First-principles data

crystal  space group  system  method  remark  density of states within about 0.4 eV of the Fermi energy [states/eV per atom]
MoSi3C4  P3m1  neutral Mo vacancy, 32-atom cell  DFT (LDA)  doubtful: the average over energy may be far from the value at the Fermi level itself, and can even change the other way  0.230